At the SCAN+rVV10 level, Sn2Pt3Ti3Si [P3m1, No. 156] shows a V/N of 18.3 A^3/atom. According to PET-OMAD-S (machine-learned potential), Sc3B4 [Immm, No. 71] (remark: without LO-TO splitting) has a top zone-centre optical mode of 758 cm-1. At the DFT-LDA level, CdBeSeTe [Pmm2, No. 25] ((100) plane strained biaxially by +1%) shows a theoretical bandgap energy of 0.69 eV. According to HSE06 hybrid DFT, In2AlGaSe4 [P1] has a theoretical minimum direct band gap of 1.353 eV.